B2 LaMg [Pm-3m]; GGA-PBE; unit cell dimension a 3.965 angstrom; ρ_calc 4.347 g/cc; mean nearest-neighbour distance 3.434 angstrom; distance from magnesium to the closest atom in its first coordination shell 3.434 angstrom; longest Mg bond length in the first coordination shell 3.434 angstrom; vs measured: a = 3.973 Å (CsCl type)
EuCd2PSb [P3m1]; GGA-PBEsol; ρ_calc 6.993 g/cc; mean nearest-neighbour distance 2.790 angstrom; unit cell dimension a 4.490 angstrom; cell length c 7.201 angstrom; avg. NN distance at the Eu site (12 neighbors) 3.411 angstrom